DFT results

Crystal, Case, Functional, Mo-Cl bond length (bond that breaks during the reaction) [Å], MBO(Mo–Cl) for the bond broken during the reaction, Al-C bond length (bond that breaks during the reaction) [Å], MBO(Al–C) for the bond broken during the reaction, Mo–C distance (bond formed in the reaction) [Å], Mayer bond order of the Mo–C bond formed in the reaction
the transition state of the gas-phase ligand exchange MoCl4 + Al(C2H5)3 → Mo(C2H5)Cl3 + Al(C2H5)2Cl, "triplet path, step 2 of 2", ωB97X-V, 2.59, 0.52, 2.23, 0.33, 2.21, 0.80